DFT results

formula; symmetry; method; result
Zn2GeSe4; I-42m, tetragonal; DFT (r2SCAN); "⟨V_Bader⟩(Zn) 14.8 Å^3; ⟨V_Bader⟩(Ge) 15.8 Å^3; ⟨V_Bader⟩(Se) 31.6 Å^3"
Rb3UI2Br6; C2/m, monoclinic; r²SCAN+U; "energy above hull (E_hull) 100 meV atom⁻¹; volumetric mass density 3.83 g/cm3"